interstitial hydrogen in amorphous indium hafnium zinc oxide (In:Hf:Zn = 3:1:2) by r2SCAN + transition-state theory (remark: a learned potential made the glass; the activation energy is too high, to judge by measurements on In-Ga-Zn oxides) -> σ_Ea of the defect diffusion coefficient over samples, charge +1, 100 to 400 °C 0.21 eV
interstitial H in amorphous Sn-Zn-O with an Sn/Zn atomic ratio of 1/1 by r2SCAN + transition-state theory (remark: a learned potential made the glass; the activation energy is too high, to judge by measurements on In-Ga-Zn oxides) -> σ_Ea of the defect diffusion coefficient over samples, charge +1, 100 to 400 °C 0.11 eV
interstitial hydrogen in amorphous indium gallium magnesium oxide (In:Ga:Mg = 1:1:1) by DD-PBE0 + transition-state theory with r2SCAN prefactors (remark: a learned potential made the glass; the activation energy is too high, to judge by measurements on In-Ga-Zn oxides) -> σ_Ea of the defect diffusion coefficient over samples, charge +1, 100 to 400 °C 0.34 eV